Simulation summary

1. single Y atom on freestanding 1T-TiS2 monolayer with one S vacancy in the top S layer, adsorbed state for incidence from below: r2SCAN+rVV10 (remark: the spin state depends on the k-mesh) m_Hirshfeld(Y) 0.03 Bohr magnetons, net magnetic moment (spin) 4.99 Bohr magnetons